Calculated properties

- RuIr$_{3}$ (P-6m2, #187), Pt incorporated on the Ir sublattice (PtIr) (next to 12 Ir), 1/27 substitution: DFT (PBEsol) substitution energy 0.20 eV
- Ti$_{3}$TaC (C2/m, #12), P incorporated on the C sublattice (PC), 1/6 substitution: hybrid DFT (HSE06) substitution energy 0.46 eV